Computed values

Fe₄HfP₂ in P4₂/mnm was studied in r2SCAN, where its self-consistent anisotropy field Ba at the r2SCAN level equals 1.6 T, its hardness parameter κ from self-consistent r2SCAN calculations equals 0.80, its upper bound on the magnetic energy product calculated self-consistently with r²SCAN equals 291 kJ/m³ and its magnetization μ_0M (r2SCAN) equals 1.21 T.